Computed values

C₃H₂KN₅O₅ in P2₁/c, #14 / r2SCAN+rVV10 / density of states effective mass for electrons: 17 mₑ / CB effective density of states at 300 K: 1.8e+21 cm^-3 / energy distance from the lowest conduction band to the next: 0.00 eV / hole effective mass mh*: 18 mₑ / in-plane mh*: 20 mₑ / hole density-of-states effective mass: 13 mₑ
CdRb₄Si₂O₇ in P-1, #2 / r2SCAN / density of states effective mass for electrons: 0.55 mₑ / CB effective density of states at 300 K: 1e+19 cm^-3 / energy distance from the lowest conduction band to the next: 1.85 eV / hole effective mass mh*: 10 mₑ / hole density-of-states effective mass: 15 mₑ / NV (300 K): 1.5e+21 cm^-3
NpY₃Li₃Te₈ in R-3m, #166 / r2SCAN+rVV10 / density of states effective mass for electrons: 5.8 mₑ / CB effective density of states at 300 K: 3.5e+20 cm^-3 / CB1–CB2 separation within the CBM spin channel: 0.00 eV / hole effective mass mh*: 0.91 mₑ / hole density-of-states effective mass: 2.1 mₑ / NV (300 K): 7.8e+19 cm^-3
Li₆NdB₃O₉ in P2₁/c, #14 / r2SCAN / density of states effective mass for electrons: 0.74 mₑ / CB effective density of states at 300 K: 1.6e+19 cm^-3 / energy distance from the lowest conduction band to the next: 0.06 eV / hole effective mass mh*: 2.3 mₑ / hole density-of-states effective mass: 2.5 mₑ / NV (300 K): 9.8e+19 cm^-3
Ca4Mg3FeSi8O24 in P1 / r2SCAN+U / density of states effective mass for electrons: 6.0 mₑ / CB effective density of states at 300 K: 3.7e+20 cm^-3 / CB1–CB2 separation within the CBM spin channel: 0.02 eV / energy of the opposite-spin conduction band minimum above the CBM: 0.00 eV / hole density-of-states effective mass: 14 mₑ / NV (300 K): 1.2e+21 cm^-3
Ta₃LuO₉ in Pnma, #62 / r2SCAN / density of states effective mass for electrons: 2.2 mₑ / CB effective density of states at 300 K: 8.1e+19 cm^-3 / energy distance from the lowest conduction band to the next: 0.00 eV / hole effective mass mh*: 2.4 mₑ / hole density-of-states effective mass: 2.2 mₑ / NV (300 K): 7.9e+19 cm^-3
Sr2CeThN4 in P2/m / r2SCAN / density of states effective mass for electrons: 7.2 mₑ / CB effective density of states at 300 K: 4.9e+20 cm^-3 / energy distance from the lowest conduction band to the next: 0.04 eV / hole effective mass mh*: 1.1 mₑ / hole density-of-states effective mass: 1.3 mₑ / NV (300 K): 3.8e+19 cm^-3
FrK4F5 in C2/m / r2SCAN / density of states effective mass for electrons: 0.48 mₑ / CB effective density of states at 300 K: 8.3e+18 cm^-3 / energy distance from the lowest conduction band to the next: 1.37 eV / hole effective mass mh*: 41 mₑ / hole density-of-states effective mass: 23 mₑ / NV (300 K): 2.8e+21 cm^-3